Calculated properties

orthorhombic Rb2Ag5Au5 (Pmmm) by DFT (r2SCAN) -> bulk modulus K 68 GPa
FeRhO3 (R3c), u: 5.2, double counting: following, bands: pbesol, kelvin: 600, wavelength: 633 by PBEsol+DMFT at 600 K with U = 5.2 eV and no U on the anions, paramagnetic, at long wavelengths -> long-wavelength refractive index from DMFT 3.24
monoclinic ScZr5Be2B10 (C2/m) by DFT (r2SCAN) -> total magnetic moment per atom 0.00 μ_B/atom
hexagonal Mg2Hg (P6222), (11-20) face by DFT (r2SCAN) -> WF 3.85 eV